Calculated properties

orthorhombic V2O5 (space group Pnma) was studied in DFT (r2SCAN) (remark: doubtful: two programs disagree under PBEsol), where its reflectance at 589 nm equals 20.27 %, its refractive index at 589 nm equals 2.638, its refractive index at 193 nm equals 2.041 and its extinction coefficient at 193 nm equals 1.501. Experiment gives V2O5 (Pmmn) a refractive index of 2.42.